Within harmonic transition-state theory on RPBE//rev-vdW-DF2, the reaction Ru(CH2CHCHCH2)(PhEt)* → Ru(CH2CHCHCH2)* + PhEt* on Ru(0001) precovered with 1.3 PhEt per nm² (1.59 nm² cell, PhEt: ethylbenzene) (remark: an adsorbate's ring lies on the surface, and has nearly left its metal; an earlier saddle may be higher; may be too fast, as any rise to the separated fragments isn't counted; the reactant is unbound in this method, so this means little) is found to have a decadic logarithm of the forward rate coefficient in s⁻¹ at 200 °C of 12.2, a decadic logarithm of the forward rate coefficient in s⁻¹ at 300 °C of 12.3 and a decadic logarithm of the forward rate coefficient in s⁻¹ at 400 °C of 12.4.

Within harmonic transition-state theory on rev-vdW-DF2, CH₂C(O)CHC(O)O* + O* → CHC(O)CHC(O)O* + OH* on Rh(100) (remark: this method missed its lab check on barriers) is found to have a log10 k_fwd (s⁻¹ per site, unit coverages) at 200 °C of -0.3, a log10 k_fwd (s⁻¹ per site, unit coverages) at 300 °C of 2.0, a log10 k_fwd (s⁻¹ per site, unit coverages) at 400 °C of 3.6 and a 300 °C reverse rate constant per site at unit coverages, log10(k/s⁻¹) of 4.0.

Within harmonic transition-state theory on optB88-vdW//rev-vdW-DF2, the reaction AlHCl* → AlH* + Cl* on Al/Ru-terminated RuAl(110) (remark: the same calculation in rev-vdW-DF2 missed its lab check on barriers) is found to have a decadic logarithm of the forward rate coefficient in s⁻¹ at 200 °C of 4.0, a decadic logarithm of the forward rate coefficient in s⁻¹ at 300 °C of 5.5, a decadic logarithm of the forward rate coefficient in s⁻¹ at 400 °C of 6.5 and a 300 °C reverse rate constant per site at unit coverages, log10(k/s⁻¹) of 11.8.

Within harmonic transition-state theory on RPBE//rev-vdW-DF2, the dissociation step *CH₂CH₂C(O)CHCCCH → *CH₂CH₂CO + *CHCCCH on the (100) facet of Ir (remark: close to its periodic image, so may depend on the cell's size; the barrier may be too low, as DFT didn't follow the whole path) is found to have a decadic logarithm of the forward rate coefficient in s⁻¹ at 200 °C of 5.6, a decadic logarithm of the forward rate coefficient in s⁻¹ at 300 °C of 6.9, a decadic logarithm of the forward rate coefficient in s⁻¹ at 400 °C of 7.8 and a 300 °C reverse rate constant per site at unit coverages, log10(k/s⁻¹) of 0.2.